| formula | symmetry | method | remark | energy relative to the composition-weighted average of ZnCr2S4 and ZnAl2S4 in their I41/amd forms [meV/atom] |
|---|---|---|---|---|
| rhombohedral Zn2AlCr3S8 | R-3m, No. 166 | r2SCAN+rVV10 | doubtful: it includes the strain energy of another functional's geometry | -2.578 |